Within HSE, NiNb2O6 (space group P-1) is found to have a magnitude of the largest Ni magnetic moment within atomic spheres of 1.71 μ_B.